| Compound | Space group | System | Theory | Remark | Result |
|---|---|---|---|---|---|
| AlScLu<sub>2</sub>O<sub>6</sub> | C2/m | +1.5% [010] uniaxial strain | HSE06 | - | calculated VBM–CBM gap 5.54 eV |
| ReFe | C2/m | on the lattice of MnFe | PBEsol+DMFT | - | largest persistent d-electron local moment in the paramagnet 0.157 μ_B; maximum equal-time d-shell moment 1.685 μ_B; quasiparticle mass renormalization 1.202 |
| In<sub>6</sub>BaSi<sub>2</sub> | P4/mmm | with the lattice vectors of BaIn<sub>6</sub>Al<sub>2</sub> | r²SCAN | - | mean density of states in a window of roughly ±0.2 eV centred on E<sub>F</sub> 0.485 states/eV per atom |
| magnesium nitride chloride | R-3m | - | PBEsol | - | V/N 13.8 Å³/atom |
| MnCu<sub>2</sub>SiSe<sub>4</sub> | I-42m | - | MACE-MPA-0 (machine-learned potential) | - | elastic constant C<sub>44</sub> 24.88 GPa; VRH Poisson's ratio 0.356; longitudinal wave velocity of the polycrystalline aggregate 4.139 km s⁻¹; transverse sound velocity v<sub>t</sub> of the polycrystalline aggregate 1.959 km s⁻¹; elastic Debye temperature θ<sub>D</sub> 233.9 K |
| Ga3In3P2Sb4 | Cm | +1.5% biaxial strain in the (001) plane | r²SCAN | - | V/N 29.4 Å³/atom |
| ZnNi2Br6 | P-31m | - | rVV10 | doubtful | direction-averaged hole mass m<sub>h</sub> (harmonic mean) 0.895 mₑ |
| LaLiS<sub>2</sub> | R-3m | - | HSE06 | - | V/N 23.0 Å³/atom |
| Ga<sub>3</sub>AlTe<sub>3</sub>Se | Cm | (001)-plane biaxial strain: +1% | PBE0 | - | calculated VBM–CBM gap 1.93 eV |
| C<sub>4</sub>H<sub>15</sub>B<sub>11</sub>Br<sub>6</sub>Pb | P-1 | - | HSE06+D3 | - | crystallographic density D<sub>x</sub> 2.781 g/cm^3; nearest-neighbor distance averaged over all atoms 1.392 Å; lattice parameter a 7.683 Å; unit-cell parameter b 10.86 Å; unit cell dimension c 13.20 Å; mean distance d<sub>avg</sub> of the 3 nearest atoms from the Pb site 2.197 Å |
| Al<sub>2</sub>Ir<sub>4</sub>WMo | P4/mmm | - | r²SCAN | - | V/N 14.2 Å³/atom |
| RuIrCo6 | Pmm2 | - | r²SCAN | - | mean density of states in a window of roughly ±0.2 eV centred on E<sub>F</sub> 0.954 states/eV per atom; near-E<sub>F</sub> spin polarization -27.26 %; largest single-site spin moment (m<sub>max</sub>) 1.859 μ_B |